Computed values

PBE predicts that ordered Ba₀.₂₅Sr₁.₇₅ZnS₃ in Pm has an average distance d_avg from Sr to the 7 nearest atoms of 3.096 Å and an average distance d_avg from Ba to the 7 nearest atoms of 3.184 Å.